Computed values

When Ag3Al (I4/mmm) is calculated with DFT-r2SCAN, the L* is 86, the a* (CIELAB colour) is 4, the b* is 7 and the chroma (C*ab) is 8.
When VMn2Ru (F-43m) is calculated with DFT-r2SCAN, the L* is 80, the a* (CIELAB colour) is -1, the b* is 1 and the chroma (C*ab) is 1.
When Cu3Zn2 (R-3m) is calculated with DFT-r2SCAN, the L* is 85, the a* (CIELAB colour) is 7, the b* is 5 and the chroma (C*ab) is 9.
We ran DFT-r2SCAN on Hf5Sn3Ge (P6_3/mcm) and found that its L* is 76, its a* (CIELAB colour) is -1, its b* is 4 and its chroma (C*ab) is 4.